Computed values

formula; symmetry; system; theory; result
Ni5CuGe2; Pbam, orthorhombic; aluminum dopant on a germanium site, 1 in 8; DFT-HSE06; N(E) within ~0.4 eV of E_F 0.275 states/eV per atom
Sr3HfRu2O9; P-3m1, trigonal; -; SCAN+rVV10; "N(E) within ~0.4 eV of E_F 0.147 states/eV per atom; spin polarization near the Fermi level -95.24 %; highest spin moment of any atom 1.399 μB"
CaNb2Ru3; P4/mmm; Mo substituting for Nb, 1 in 8; DFT-r2SCAN; N(E) within ~0.4 eV of E_F 0.787 states/eV per atom
Pt2AuZn6; C2/m, monoclinic; -; DFT-PBEsol; N(E) within ~0.4 eV of E_F 0.259 states/eV per atom